DFT results

[HSE06] GeSi11 (space group P31m), neutral Si vacancy (site 1 of 5), 36-atom cell, Ge-rich (remark: doubtful: it includes the strain energy of another functional's geometry): E_f = 4.29 eV
[LDA] Cu2LaMgSi2 (space group C2/m), V(Mg) (q = 0), supercell size: 24 atoms, reference: pure elements (remark: doubtful: it includes the strain energy of another functional's geometry): E_f = 2.05 eV
[LDA] In2Al6As3Sb5 (space group R3m), neutral Al vacancy (site 4 of 6), 48-atom cell, from the pure elements (remark: doubtful: it includes the strain energy of another functional's geometry): E_f = 3.71 eV
[TM] covellite CuS (space group P63/mmc), V(Cu) (q = 0) (4-fold site), 36-atom cell, S-rich growth conditions (remark: doubtful: it includes the strain energy of another functional's geometry): E_f = 0.25 eV
[r2SCAN+D3(BJ)] ScLuS2Br2, Lu(Sc) (q = 0) in a sheet, supercell size: 36 atoms, reference: pure elements (remark: doubtful: it includes the strain energy of another functional's geometry): E_f = -0.44 eV
[PBEsol] ZrAgKF6 (space group P312), H(i) (q = 0), supercell size: 27 atoms, reference: pure elements: E_f = 0.89 eV
[PBEsol] GaPd14Mn (space group P4/mmm), V(Pd) (q = 0) (site 5 of 5), supercell size: 32 atoms, reference: pure elements: E_f = 1.43 eV
[HSE06] RhRu2Ta (space group P4/mmm), V(Ta) (q = 0), supercell size: 32 atoms, reference: pure elements (remark: doubtful: it includes the strain energy of another functional's geometry): E_f = 5.86 eV
[r²SCAN] ZnHgSTe (space group I212121), V(Hg) (q = 0), supercell size: 32 atoms, reference: pure elements: E_f = 1.36 eV
[PBEsol] Ba4As (space group I4/m), Ba(i) (q = 0), 25-atom cell, Ba-rich growth conditions: E_f = 1.28 eV
[SevenNet-l3i5 (machine-learned potential)] SnGe2SiO8 (space group P2/m), V(Si) (q = 0), supercell size: 48 atoms, reference: pure elements: E_f = 13.36 eV
[MACE-MPA-0 (machine-learned potential)] Zn3Ir4Si (space group I4/mmm), O(i) (q = 0), supercell size: 32 atoms, reference: pure elements: E_f = 1.45 eV
[SevenNet-0 (machine-learned potential)] Ir3Ba2O8 (space group C2/m), V(O) (q = 0) (site 2 of 3), supercell size: 26 atoms, reference: pure elements: E_f = 2.77 eV
[rVV10] BiSb2Te4 (space group R-3m), V(Te) (q = 0) (6-fold site), supercell size: 28 atoms, reference: pure elements: E_f = 0.30 eV
[LDA] GeSi5 (space group C222), H(i) (q = 0), 48-atom cell, Si-rich growth conditions (remark: doubtful: it includes the strain energy of another functional's geometry): E_f = 1.17 eV
[r²SCAN] NaSO2Br (space group P21/m), V(Na) (q = 0), supercell size: 30 atoms, reference: pure elements (remark: doubtful: it includes the strain energy of another functional's geometry): E_f = 4.57 eV
[HSE06] Nb5Ge2Sb (space group I4/mcm), Sb(Nb) (q = 0) (11-fold site), supercell size: 32 atoms, reference: pure elements (remark: doubtful: it includes the strain energy of another functional's geometry): E_f = 2.54 eV
[MACE-MPA-0 (machine-learned potential)] Nb5S2 (space group I4/mmm), O(i) (q = 0), 35-atom cell, Nb-rich growth conditions: E_f = -2.65 eV
[PBEsol] Ga2Nb5Sb (space group I4/mcm), C(i) (q = 0), supercell size: 32 atoms, reference: pure elements: E_f = 0.39 eV
[PET-OMat-S (machine-learned potential)] Ga2Au2Sr (space group P4/nmm), C(i) (q = 0), supercell size: 30 atoms, reference: pure elements: E_f = 2.50 eV
[SCAN+rVV10] CsKCdSn (space group Amm2), neutral K interstitial, 32-atom cell, from the pure elements (remark: doubtful: it includes the strain energy of another functional's geometry): E_f = 0.59 eV
[PET-OMat-S+D3(BJ) (machine-learned potential)] Zn4HgS2Te3 (space group R3m), V(S) (q = 0) (site 2 of 2), supercell size: 40 atoms, reference: pure elements: E_f = 3.50 eV
[rev-vdW-DF2] Ga8Sr3 (space group P-1), V(Ga) (q = 0) (site 2 of 4), 44-atom cell, Ga-rich growth conditions (remark: doubtful: it includes the strain energy of another functional's geometry): E_f = 1.72 eV
[r²SCAN] HfCaO3 (space group Imma), V(Hf) (q = 0), supercell size: 30 atoms, reference: pure elements: E_f = 18.59 eV